Calculated properties

Within DD-r²SCANH, Ag3AuHg2O8 (P-1) is found to have a calculated bandgap energy of 1.63 eV.
Within HSE12s, BaSr2Mg3O6 (C2) (+3% shear deformation between [100] and [010]) is found to have a calculated bandgap energy of 4.87 eV.
Within PBEsol+SOC, TiVCr2N4 (Pmmm) (remark: doubtful) is found to have a calculated bandgap energy of 0.00 eV.
H4Pb2CuO4I2 (P4mm) was studied in r2SCAN meta-GGA, where its calculated bandgap energy equals 0.76 eV.
Within PBEsol+SOC, Ti3FeO6 (Cmc2_1) (remark: doubtful: the gap is so narrow that the bands may be crossed or inverted) is found to have a calculated bandgap energy of 0.14 eV.
Within HSE06 hybrid DFT, Sn2CuO3 (P2_1/m) is found to have a calculated bandgap energy of 0.00 eV.
MoAsP (Pca2_1) (ε_biax = -1% in the (001) plane) was studied in HSE06 hybrid DFT, where its calculated bandgap energy equals 0.00 eV.
Nb2TiTa2C5 (R3m) was studied in rSCAN, where its calculated bandgap energy equals 0.00 eV.
Within HSE06 hybrid DFT, NaCaTlSi (F-43m) is found to have a calculated bandgap energy of 0.31 eV.
Within vdW-DF-cx, Ge4Sb2S7 (R-3m) (-1% axial strain in the [1-100] direction) is found to have a calculated bandgap energy of 0.30 eV.
Ni2AgCu5 (Pmm2) (-3% axial strain in the [100] direction) was studied in HISS, where its calculated bandgap energy equals 0.00 eV.
Within HSE06 hybrid DFT, Ba2SH2 (I4/mmm) (constrained to the Ra2SH2 lattice) is found to have a calculated bandgap energy of 3.20 eV.